DFT results

Formula, Space group, System, Functional, Remark, Net spin moment of the cell [μB], Largest spin moment on one atom [μB]
RbH2OF, Pnma, "Se substituting for F, 1 in 8", DFT-r2SCAN, -, 1, 0.479
TaLaBa2O6, R-3, "phosphorus at the oxygen position, 1 out of 18", r²SCAN+D3(BJ)-ATM, -, 1, 0.520
InZnCsCl6, P312, "neutral interstitial fluorine atom, 27 atoms per supercell", mBEEF, -, 1, 0.529
Al3Ga3InN7, R3m, "neutral aluminum vacancy defect (site 1 of 3), 42 atoms per supercell", DFT-PBEsol, "doubtful: the moment doesn't fit the electron count, so bands are partly filled on this k-mesh", 2.84, 0.506
Cd2Cs2SPo2, C2/m, "neutral cadmium vacancy defect, 28 atoms per supercell", PBEsol+D3(BJ), "doubtful: the moment doesn't fit the electron count, so bands are partly filled on this k-mesh", 0.666, 0.187
InNaK2Br4, P2/m, "calcium at the sodium position, 1 out of 4", DFT-PBEsol, doubtful, 0.495, 0.032
Ga2In2AsSb3, P3m1, "tellurium at the arsenic position, 1 out of 4", HSEsol, doubtful, 0.000, 0.000
InPtCe, P-62m, "neutral indium-on-platinum antisite defect (next to 6 Ce and 3 In), 27 atoms per supercell", DFT (LDA), -, 1.6, 0.233
VTiO4, Pmc2_1, "bismuth at the vanadium position, 1 out of 4", SOGGA, -, 2, 0.916
GaCrInF6, C2, "neutral fluorine vacancy defect (site 1 of 3), 27 atoms per supercell", r²SCAN+rVV10, -, 11, 3.323
SnCd2O4, Pbam, "phosphorus at the oxygen position (5-fold site), 1 out of 16", optPBE-vdW, doubtful, 0.499, 0.110
Bi3SbSeTe5, Cm, "neutral bismuth vacancy defect (site 2 of 3), 30 atoms per supercell", r²SCAN+D3(BJ), "doubtful: the moment doesn't fit the electron count, so bands are partly filled on this k-mesh", 1.272, 0.193
zinc-blende SiGe, -, "rhodium at the silicon position, 1 out of 16", RS-DDH, doubtful, 0.500, 0.161
In2KCsI4, P2/m, "neutral indium vacancy defect (site 2 of 2), 32 atoms per supercell", N12, -, 0.998, 0.115
Na2CoSnO4, P2/m, "Sb substituting for Sn, 1 in 4", DFT-r2SCAN, -, 11.06, 2.494
MoCs2F6, P-3m1, "potassium at the cesium position, 1 out of 6", DFT-HSE06, -, 6, 1.258